DFT results

[r2SCAN+rVV10] one In atom on free-standing monolayer 1T-ZrS2 with two S vacancies, one in each face and as close as they can be, at the transition state for passing through: shortest In–S interatomic distance = 2.83 Å